formula & symmetry & system & observed & method & me* [m_e] \\
\hline
Sr2CaTi3O9 & P4/mmm, no. 123 & - & - & LAK & 0.62 \\
ZrSi5C6 & P3m1, no. 156 & - & - & SCAN & 0.76 \\
In2GaAlN4 & Cm, no. 8 & uniaxial [100] strain of +1.5%, laterally clamped & - & PBEsol & 0.08 \\
Sr2OCl2 & Cmmm & - & - & LAK & 0.60 \\
ordered Sc0.5In0.5N & Pmmn, no. 59 & - & - & PBE & 0.24 \\
ordered Ga0.5Al0.5P & Pmc21, no. 26 & - & - & PBE & 0.32 \\
6H-silicon carbide & - & - & electron mass = 0.69 m_e (6H) & PBEsol & 0.50 \\
MgZnO2 & Cm & +0.75% uniaxial strain along [100] & - & LDA & 0.25 \\